DFT results

Compound, Space group, Method, Result
C10H8CdN2O2S2, No. 14, r²SCAN+rVV10, ⟨q_Bader⟩(N) -0.70 e; ⟨q_Bader⟩(H) 0.10 e; ⟨q_Bader⟩(Cd) 1.13 e; ⟨q_Bader⟩(C) 0.13 e; ⟨q_Bader⟩(O) -0.67 e; ⟨q_Bader⟩(S) -0.24 e
Ca2Au4Zn3Al, P-4m2, r²SCAN, spectral width of the hyperbolic regime 0.00 eV; absorptive part ε2 of the interband dielectric function averaged from 800 to 2500 nm 53